Calculated properties

Formula, Symmetry, System, Functional, Longest distance from Pt to its first shell of neighbours [Å], Mean transverse strain [%]
SnPt₂Se₆, "C2/m, #12", -1% uniaxial strain along [010], r2SCAN+D3(BJ), 2.514, 0.289